formula	system	functional	remark	electron energy at which the ionization cross section peaks [eV]
gaseous CH2FCH=CH2	name: 3-fluoropropene	binary-encounter-Bethe (BEB) theory on Hartree-Fock orbitals with an ωB97M-V threshold	not checked against measurements	86
gaseous APTES	name: (3-aminopropyl)triethoxysilane	binary-encounter-Bethe (BEB) theory on Hartree-Fock orbitals with an ωB97M-V threshold	not checked against measurements	81
gaseous N2F4	name: tetrafluorohydrazine	binary-encounter-Bethe (BEB) theory on Hartree-Fock orbitals with an ωB97M-V threshold	not checked against measurements	124
gaseous CHF3	name: trifluoromethane	binary-encounter-Bethe (BEB) theory on Hartree-Fock orbitals with an ωB97M-V threshold	not checked against measurements; its ionization threshold is unsure	124
gaseous CH2FO	name: fluoromethoxy radical	binary-encounter-Bethe (BEB) theory on Hartree-Fock orbitals with an ωB97M-V threshold	not checked against measurements	106
gaseous C2N2	name: cyanogen	binary-encounter-Bethe (BEB) theory on Hartree-Fock orbitals with an ωB97M-V threshold	not checked against measurements	89
gaseous NH2OH	name: hydroxylamine	binary-encounter-Bethe (BEB) theory on Hartree-Fock orbitals with an ωB97M-V threshold	not checked against measurements	90
gaseous iPr-fmd	name: the neutral radical of the N,N'-diisopropylformamidinato ligand	binary-encounter-Bethe (BEB) theory on Hartree-Fock orbitals with an ωB97M-V threshold	not checked against measurements	79
gaseous triaz	name: the neutral radical of the 1,3-diisopropyltriazenido ligand	binary-encounter-Bethe (BEB) theory on Hartree-Fock orbitals with an ωB97M-V threshold	not checked against measurements	80
gaseous EtCHO	name: propanal	binary-encounter-Bethe (BEB) theory on Hartree-Fock orbitals with an ωB97M-V threshold	not checked against measurements	83
gaseous SF	name: sulfur monofluoride	binary-encounter-Bethe (BEB) theory on Hartree-Fock orbitals with an ωB97M-V threshold	not checked against measurements	83
gaseous SnF2Cl	name: chlorodifluorotin	binary-encounter-Bethe (BEB) theory on Hartree-Fock orbitals with an ωB97M-V threshold	not checked against measurements	86
gaseous SnHF2	name: difluorohydridotin	binary-encounter-Bethe (BEB) theory on Hartree-Fock orbitals with an ωB97M-V threshold	not checked against measurements	92
gaseous C2H3	name: vinyl radical	binary-encounter-Bethe (BEB) theory on Hartree-Fock orbitals with an ωB97M-V threshold	not checked against measurements	70
gaseous SiF2Cl	name: chlorodifluorosilyl radical	binary-encounter-Bethe (BEB) theory on Hartree-Fock orbitals with an ωB97M-V threshold	not checked against measurements	89
gaseous H2CN	name: methaniminyl radical	binary-encounter-Bethe (BEB) theory on Hartree-Fock orbitals with an ωB97M-V threshold	not checked against measurements	82
gaseous CH2=C=CH2	name: allene	binary-encounter-Bethe (BEB) theory on Hartree-Fock orbitals with an ωB97M-V threshold	not checked against measurements	72
gaseous CH2NH2	name: aminomethyl radical	binary-encounter-Bethe (BEB) theory on Hartree-Fock orbitals with an ωB97M-V threshold	not checked against measurements	75
gaseous (SiH2O)3	name: cyclotrisiloxane	binary-encounter-Bethe (BEB) theory on Hartree-Fock orbitals with an ωB97M-V threshold	not checked against measurements	81
gaseous c-C4F8O	name: octafluorotetrahydrofuran	binary-encounter-Bethe (BEB) theory on Hartree-Fock orbitals with an ωB97M-V threshold	not checked against measurements; its ionization threshold is unsure	127
gaseous HCOOMe	name: methyl formate	binary-encounter-Bethe (BEB) theory on Hartree-Fock orbitals with an ωB97M-V threshold	not checked against measurements	92
gaseous [GaF3]2	name: gallium trifluoride dimer	binary-encounter-Bethe (BEB) theory on Hartree-Fock orbitals with an ωB97M-V threshold	not checked against measurements; its ionization threshold is unsure	132
gaseous thd	name: the neutral radical of the 2,2,6,6-tetramethyl-3,5-heptanedionato ligand	binary-encounter-Bethe (BEB) theory on Hartree-Fock orbitals with an ωB97M-V threshold	not checked against measurements	82
gaseous COF2	name: carbonyl fluoride	binary-encounter-Bethe (BEB) theory on Hartree-Fock orbitals with an ωB97M-V threshold	not checked against measurements	120